Simulation summary

When the aqueous equilibrium [Ba(H2O)9]²⁺ + C2H6O7P2²⁻ ⇌ [Ba(C2H6O7P2)(H2O)7] + 2 H2O (ligand, in any protonation state: 1-hydroxyethane-1,1-diphosphonate) is calculated with PBE0-D3(BJ)/SMD//B3LYP-D4 with no outer waters (remark: the same calculation in ωB97M-V/SMD missed its lab check; the method's mean absolute error on like measurements is 10.0 log units), the log10 of the binding constant at 25 °C is 9.7.